{"compound": "hexagonal MnTe", "space_group": "P6₃/mmc, hexagonal", "method": "rSCAN", "largest spin moment on one atom [μB]": 4.119, "experiment": "ordered moment 5 μB (NiAs type, for Mn)"}
{"compound": "Pd₅CoBr₂", "system": "freestanding sheet", "method": "HSE06", "largest spin moment on one atom [μB]": 2.586}
{"compound": "orthorhombic RuTiO₄", "space_group": "Pmn2₁, orthorhombic", "method": "PBE", "largest spin moment on one atom [μB]": 0.131}
{"compound": "hexagonal GaFeMg₄O₇", "space_group": "P6₃/mmc, hexagonal", "method": "PBE+U", "largest spin moment on one atom [μB]": 4.330}